Calculated properties

Q: What does HSE06 hybrid DFT give for T′-CuNd2O4 (remark: 4f levels left out)?
A: The calculated lowest direct bandgap is 2.79 eV.

Q: What does r2SCAN meta-GGA give for Ba2CaPd4Sn3 (space group P-4m2)?
A: The average Ba Bader charge is 1.26 e, the average Ca Bader charge is 1.31 e, the average Pd Bader charge is -0.93 e and the average Sn Bader charge is -0.05 e.

Q: What does r2SCAN meta-GGA give for InAgEu (space group Imm2, no. 44)?
A: The avg. Bader vol. (Eu) is 22.3 Å³, the avg. Bader vol. (Ag) is 27.2 Å³ and the avg. Bader vol. (In) is 28.9 Å³.

Task: estimate the r2SCAN meta-GGA result for Ni2NdSb2 (space group P4/nmm, no. 129).
Answer: 5p-projected electron count per Sb site in the occupied bands 3.6 and normalized first moment of the occupied Sb 5p projected density of states about EF -3.97 eV

Task: estimate the r2SCAN meta-GGA result for TiNb14Ir (space group Cmmm).
Answer: formation energy per atom -0.11 eV/atom

Task: estimate the r2SCAN+U shifted to the HSE06 gap result for LaFe2SnO6 (space group P1).
Answer: refractive index along c* at a wavelength of 589 nm 2.19, refractive index at 589 nm in a direction 48° from the b axis 2.27 and refractive index at 589 nm in a direction 18° from the a axis 2.27

Q: What does r2SCAN meta-GGA give for TlBi4F13 (space group I-4)?
A: The formation energy per atom is -2.54 eV/atom.

Task: estimate the r2SCAN+rVV10 result for ZrBi3Tl3Te8 (space group R-3m, no. 166).
Answer: principal EFG component Vzz at the Tl site -5.49 ×10²¹ V/m², quadrupole asymmetry parameter for thallium 0.52, principal EFG component Vzz at the Bi site 7.79 ×10²¹ V/m², quadrupole asymmetry parameter for bismuth 0.77, Bi NQCC (absolute value) 79.5 MHz and highest-frequency Bi NQR line 12.6 MHz

Q: What does r2SCAN meta-GGA give for Sn3GaSr4 (space group Pmm2, no. 25)?
A: The DOS at EF is 0.27 per eV per atom.

Q: What does r2SCAN+rVV10 give for Rb4La3CeS8 (space group R-3m)?
A: The avg. Bader vol. (Rb) is 28.5 Å³, the avg. Bader vol. (La) is 21.6 Å³, the avg. Bader vol. (Ce) is 20.9 Å³ and the avg. Bader vol. (S) is 35.4 Å³.

Task: estimate the r2SCAN meta-GGA result for D03 Mg3Y.
Answer: 4d-projected electron count per Y site in the occupied bands 3.1 and normalized first moment of the occupied Y 4d projected density of states about EF -1.41 eV

Task: estimate the r2SCAN meta-GGA result for WSm6O12 (space group R-3, no. 148).
Answer: formation energy per atom -3.53 eV/atom
In experiments on WSm6O12 (phase not stated), the formation enthalpy is -6508.6 kJ/mol.

Task: estimate the r2SCAN meta-GGA result for Zn3Pt2NiZr3 (space group P-62m, no. 189).
Answer: 3d-projected electron count per Zn site in the occupied bands 9.9 and normalized first moment of the occupied Zn 3d projected density of states about EF -7.22 eV

Task: estimate the HSE06 hybrid DFT result for CuRaSi2O6 (space group I4/mmm, no. 139).
Answer: calculated electronic band gap 4.27 eV

Q: What does r2SCAN meta-GGA give for VO2F (space group P2_12_12_1, no. 19)?
A: The formation energy per atom is -2.60 eV/atom.

Q: What does r2SCAN shifted to the HSE06 gap+SOC give for LiGe3SbTe5 (space group R3m, no. 160)?
A: The long-wavelength limit of the optical refractive index n∞ is 5.57, the electronic dielectric constant is 31.0, the refractive index at 589 nm is 5.62, the birefringence Δn at long wavelengths is 0.625, the optical birefringence at 589 nm is 1.857 and the direct absorption onset at α = 1 μm⁻¹ is 0.80 eV.